First-principles data

PBEsol predicts that ZnMn2Se4 [Fd-3m] (+1% uniaxial strain along [001]) has a density of states within about 0.4 eV of the Fermi level of 0.520 states/eV per atom, a spin polarisation near the Fermi level of 27.36 %, a largest spin moment on one atom of 3.531 μB, an energy relative to the unstrained cell of 0.126 meV/atom and a uniaxial stress, positive in tension of 0.313 GPa. r2SCAN gives GeHf3O8 [P312] (remark: doubtful) a hole mass (harmonic mean over directions) of 2.852 m_e. PBEsol predicts that SnMgO₂ [P3m1] (same cell size and shape as MgZnO₂) has a mean distance to the nearest neighbour of 1.954 Å and a mean distance from the Sn site to its 4 nearest neighbours of 2.174 Å. LDA gives germanium(IV) selenide (GeSe₂) [P3̄m1] a volume of 22 Å³/atom.